At the GGA-PBEsol level, trigonal HfN<sub>3</sub>TiZr in P3m1, No. 156 (+2.4% uniaxial strain along [11-20]) shows an a-axis length of 3.145 Å, a cell parameter along the c axis of 7.579 Å, a mass per unit volume of 9.074 g/cm3, an avg. NN distance r<sub>NN</sub> of 2.183 Å, a shortest N–neighbor distance in the first coordination shell of 2.131 Å and a d<sub>max</sub> from N to its first coordination shell of 2.299 Å.
According to PET-OMat-S+D3(BJ) (machine-learned potential), In4Ga2P3As3 in Cm (+1.5% biaxial strain in the (001) plane) has an energy difference ΔE with respect to the unstrained lattice of 4.466 meV/atom and a half-trace of the in-plane stress tensor (compression negative) of 1.857 GPa.
According to GW (G0W0 from PBE), ZnO in F-43m has a calculated E<sub>g</sub> (direct) of 1.907 eV. When it is measured, the band gap is 3.27 eV (zinc blende).
At the r²SCAN level, tetragonal Ba<sub>4</sub>MnO<sub>5</sub> in I4/m, No. 87 shows a magnetic moment of 0.00 Bohr magnetons per atom.
According to DFT-LDA, orthorhombic Ge<sub>2</sub>Si<sub>2</sub>WZr in Amm2, No. 38 has an enthalpy of formation of -0.30 eV atom⁻¹.
According to GGA-PBEsol, tetragonal AuGaTe<sub>2</sub> in I4/mcm, No. 140 has a DOS within ~0.4 eV of E<sub>F</sub> of 0.292 states/eV per atom.
At the GFN1-xTB (tight binding) level, monoclinic ordered WS<sub>1.25</sub>Se<sub>0.75</sub> in Pm, No. 6 (+0.5% biaxial strain in the (001) plane) shows a calculated bandgap of 1.33 eV.
At the rev-vdW-DF2 level, trigonal S<sub>3</sub>SeTiW in P3m1, No. 156 (on the lattice of WZrS3Se) shows a DOS within ~0.2 eV of E<sub>F</sub> of 0.354 states/eV per atom.
At the PBE+D3(BJ) level, trigonal Al<sub>2</sub>O<sub>6</sub>PbSn in P-3m1, No. 164 (on the lattice of PbAl2GeO6) shows a calculated bandgap of 0.00 eV.
According to GGA-PBEsol, tetragonal ordered W<sub>0.75</sub>Mo<sub>0.25</sub>O<sub>3</sub> in P4/mmm, No. 123 (remark: doubtful: the gap is so narrow that the bands may be inverted) has an effective mass of electrons of 0.21 m₀.
According to PBEsol0, hexagonal BBaF<sub>2</sub>O<sub>3</sub>Sc in P-62c, No. 190 has a calculated E<sub>g</sub> (direct) of 8.132 eV.
According to PBE+U, rhombohedral Al<sub>2</sub>Co<sub>3</sub>LiO<sub>8</sub> in R3m, No. 160 has a maximum local spin moment of 0.000 μB.
At the PET-OMat-S (machine-learned potential) level, monoclinic Cd<sub>2</sub>HgSe<sub>4</sub>Zn in Cm, No. 8 (-1% biaxial strain in the (001) plane) shows an average volume per atom of 28.2 Å³ per atom.
According to GGA-PBE, rhombohedral InLi<sub>2</sub>SbZn<sub>2</sub> in R3m, No. 160 has a DOS within ~0.2 eV of E<sub>F</sub> of 0.278 states/eV per atom.
At the DFT-LDA level, monoclinic LiNbO<sub>3</sub> in C2/m, No. 12 (+1.6% uniaxial strain along [010], other dimensions held) shows a calculated bandgap of 3.37 eV. In experiments on unstrained LiNbO3 (R3c), the optical gap is 3.8 eV (single crystal, approximate, absorption edge at 330 nm).
At the PET-OMAD-S (machine-learned potential) level, zinc-blende CdTe in F-43m, No. 216 (+2.4% uniaxial strain along [111]) shows an energy difference ΔE with respect to the unstrained lattice of 3.073 meV/atom and a uniaxial tensile stress (negative in compression) of 1.222 GPa.